- Cs2RbLuH6 (space group I4/m): r2SCAN bulk modulus 16 GPa
- Na₄PtO₅ (space group No. 87): r2SCAN volume per atom 12.0 Å3/atom
- La₂ZnO₄ (space group No. 139): HSE06 theoretical band gap 2.13 eV
- TiNiCu₂(110) surface (space group No. 139), ISPIN = 1: r2SCAN γ_surf 2.19 J/m^2
- Sr2PtO4 (space group I41/acd), elements: metals: r2SCAN lowest antisite pair formation energy 4.90 eV
- Hf₃MnBe₅ (space group No. 189): r2SCAN magnetic moment 0.00 μB per atom
- YPbSnGe (space group No. 63): r2SCAN volume per atom 25.6 Å3/atom
- LiGaS₂ (space group No. 156): a fit to the RPA's screening (on r2SCAN's bands) screening parameter 1.22 Å⁻¹
- SrSiF₆ (space group No. 148): r2SCAN theoretical density 4.12 g/cm3, ΔE vs. competing phases -107 meV per atom
- Ca₃(BO₃)As (space group No. 194), ion: Cu, by: interstitial, directions: 1: a search for hops corrected in HSE06 (with a learned potential, which alone relaxed some or all structures) HSE06 migration barrier of interstitial Cu along the lowest-energy path 0.27 eV
- LaZn₃As₃(0001) surface (space group No. 164): r2SCAN workfunction 5.19 eV
- Ra₂OsO₆ (space group No. 58): r2SCAN heat of formation -2.05 eV per atom